formula, symmetry, system, theory, remark, result
gas-phase dissociation Hdmap⁺ → (CH3)2NCH2C(CH3)OH + H⁺, -, parent molecule: 1-dimethylamino-2-propanol, ωB97M-V//ωB97X-D3(BJ), not checked against measurements, dissociation energy at 0 K 9.79 eV
zinc-blende InAs, F-43m, "boron incorporated on the arsenic sublattice (B_As), q = -2, no scattering by free electrons or holes", PBEsol (partly with r2SCAN force constants) + T-matrix and Boltzmann transport, the same calculation in r2SCAN missed its lab check on dopants that give free carriers; the defect's scattering is probably a little low; the host's gap nearly or wholly closes in this functional, threshold defect concentration (lowering the lattice thermal conductivity at 300 K by 10%) 2.5e+19 cm⁻³; threshold defect concentration (lowering the lattice thermal conductivity at 300 K by 50%) 4.5e+20 cm⁻³
CH₃CHOH* → CH₂CHOH* + H* on Ni(111), -, -, r2SCAN+rVV10//rev-vdW-DF2, the same calculation in rev-vdW-DF2 missed its lab check, activation barrier from the adsorbed reactant 0.49 eV
bare RuAl(110), -, "surface Ru atom (bonded to 6 Al and 4 Ru, and to Si and Cl of the adsorbate; 0.2 Å above the adsorbate-free surface's top heavy atom; one of 2 alike) beside reacted Si2Cl6 (split into Cl3Si2 (on Ru) and 3 × Cl (on Al and Ru)), coverage 1.00 per nm²", RPBE ΔSCF on r2SCAN+rVV10 geometries, "its lab check passed, but had no case like this; other products may be lower", core-level Ru 3d5/2 binding-energy shift (relative to the substrate's own line) 0.35 eV